Computed values

Crystal, Case, Theory, Remark, Result
gas-phase protolysis Rh(EtCp)(CO)2 + CH3SH → Rh(CH3S)(CO)2 + EtCpH, EtCpH: 1-ethylcyclopentadiene, transition-state theory with Eckart tunneling on ωB97M-V//ωB97X-D3(BJ), "this method missed its lab check on rates; part of the path wasn't followed, so the barrier may be higher", "log10 k at 100 °C (high-pressure limit, k in cm³ molecule⁻¹ s⁻¹) -26.4; log10 k at 200 °C (high-pressure limit, k in cm³ molecule⁻¹ s⁻¹) -24.0; log10 k at 300 °C (high-pressure limit, k in cm³ molecule⁻¹ s⁻¹) -22.4; log10 k at 400 °C (high-pressure limit, k in cm³ molecule⁻¹ s⁻¹) -21.3"
O-modified Al(111) (4.8 O nm⁻² added to the bare surface), "recoil ejection of Al from the surface, one trajectory following a 6.754 eV push of Al directly away from the surface along its normal, 8 Al-Al and 2 Al-O bonds holding it, 0.70 Å beneath the uppermost atom, 0.83 nm² cell at 0 K", r2SCAN molecular dynamics, -, outward z-displacement of Al at time 66.42 fs 3.55 Å; outward z-displacement of Al at time 83.76 fs 4.06 Å; outward z-displacement of Al at time 104.76 fs 4.54 Å; outward z-displacement of Al at time 128.76 fs 5.01 Å
amorphous SiO2 surface with Si-CH3 species at an areal density of 4.1 nm⁻², "F atom (bonded to Si of the surface) of adsorbed atomic F, surface concentration Γ = 0.69 nm⁻²", r2SCAN ΔSCF on r2SCAN+rVV10 geometries, "not checked against measurements; one small patch, and a learned potential made the glass; at best metastable, as a reacted form is lower", "F 1s XPS chemical shift referenced to the F atom bonded to H in the free HF molecule -3.58 eV; initial-state contribution to the F 1s core-level shift relative to F bonded to H in gas-phase HF -1.03 eV; F 1s BE shift due to final-state effects, referenced to F bound to H in HF vapor -2.55 eV"
P at the coincidence interface of Rh(111) with TiN(001), "substituting on the most compressed Rh site, one solute atom per 1.00 nm², matched at 16:11 surface cells, rotated by 4.3°, TiN strained by 2.4% and -0.8%", r²SCAN, "not checked against measurements; an idealized interface, with no sites tried inside the TiN", "dopant or impurity segregation energy, bulk Rh substitutional site as zero (negative if trapped) -0.26 eV"
substrate-free film of 8 cation planes cut parallel to (100) from a halite-type GaN crystal (Fm-3m), "(2×2) surface cell of 36 Å², 2 H2O adsorbed per side", one-shot HSE06 on r2SCAN+rVV10 orbitals and geometries, not checked against measurements; it may have no barrier to the lower form; sensitive to the arrangement of H; only metastable; the k-mesh can miss a band edge, average ionization potential of the two surfaces 2.04 eV; mean of the top- and bottom-surface EAs 0.83 eV; calculated band gap (counting any surface states) 1.22 eV
amorphous As2Se3 with one added Ni atom, "q = 0 e, averaged over the simulation cells", r2SCAN+rVV10 on r2SCAN geometries, not checked against measurements; a learned potential made the glass; the guest binds to a flaw of the glass in some cells, activation barrier for moving 10 Å from the ground-state site 1.34 eV
P diffusion along the (11-23)[1-100] symmetric tilt grain boundary in hcp Ru, -, r²SCAN, this method missed its lab check, "Q along [1-100] (formation + migration) 0.95 eV; Q along [11-2-2] (formation + migration) 1.94 eV; change in diffusion activation energy from bulk to boundary (direction of lowest activation energy) -2.67 eV; lowest grain-boundary diffusion activation energy relative to bulk, including the segregation energy -4.38 eV"
"CoCp(CO)2 adsorbed on hydroxylated β-Ga2O3(010), with 5.8 terminal OH and 5.8 bridging OH per nm²", "molecular adsorption, coverage 0.73 nm⁻²", r2SCAN+rVV10, -, energy cost of deforming the surface to its adsorbed geometry 0.10 eV; energy cost of distorting the adsorbate from its free geometry to its adsorbed geometry 0.01 eV; interaction energy of the deformed adsorbate and surface -0.96 eV; change in nonlocal dispersion energy on adsorption -0.51 eV
clean α-Al2O3(0001) surface, "Si atom (bonded to 2 F, and to O of the surface) of intact adsorbed SiF2, surface concentration Γ = 0.73 nm⁻²", HSE06 ΔSCF on r2SCAN+rVV10 geometries, "not checked against measurements; partly dissociated, with a bond stretched by over 18%; at best metastable, as a reacted form is lower", Si 2p3/2 core-level shift with respect to Si bound to 2 F atoms in gaseous SiF2 -2.77 eV
interstitial O near the interface of SiO2 on GaN(1-100), "0.6 Å into the amorphous SiO2 from interface 1, bonded to 2 Si at charge 0", HSE06, one site in one model; shallow levels aren't counted; the defect moves or rebonds away from this site, stable charge from the valence band maximum to the conduction band minimum of GaN 0.00 e
amorphous InGaZnO4 of low density (5.53 g/cm³), nearest metal to an H on metal at an O vacancy holding one H (charge -1; with two electrons trapped on metals), HSE06 ΔSCF on r2SCAN geometries, "not checked against measurements; a learned potential made the glass; without the cell's charged background, about 0.2 eV higher per unit of positive charge; some sites may ionize in a larger cell; some sites aren't minima in HSE06; most sites are probably less stable than at charge +1", "ΔE_B(In 3d) relative to the In average in the defect-free film (mean of 4 sites where the atom is In) -0.03 eV; ΔE_B(In 3d) relative to the In average in the defect-free film (minimum of 4 In sites) -0.20 eV; In 3d chemical shift with respect to the average In 3d binding energy in the defect-free film, highest of 4 sites where that atom is indium 0.10 eV"
SiHCl2–H bond-breaking step SiH2Cl2* → SiHCl2* + H* on Si-terminated t-WSi2(112) with 4.8 CH3 nm⁻² preadsorbed, supercell area of 1.24 nm², RPBE//rev-vdW-DF2, the surface itself rearranges; the saddle is mainly another motion than the bond's breaking, "E_TS relative to the gas-phase reactant 2.01 eV; transition-state energy relative to that on the clean surface, both referenced to the gas phase 1.52 eV"